DFT results

## InSb-I, substitutional Ca on the In site
r2SCAN+rVV10 results
QTAIM charge of the Ca atom with the defect in the 0 charge state: 1.40 e
QTAIM charge of the Ca atom with the defect in the -1 charge state: 1.38 e

## CaF₂(111) surface, top Ca atom (originally bonded to 7 F) carrying 1 HCOO (the surface has 1 F fewer), periodic surface cell, 1.52 nm² in area
r2SCAN+rVV10 results
Bader net atomic charge (NAC) of Ca: 1.68 e
combined Bader charge of the ligands: -0.85 e
outward displacement of the Ca atom: 0.06 Å
minimum bond length of the Ca atom to the surface: 2.29 Å
no. of Ca-surface bonds left: 6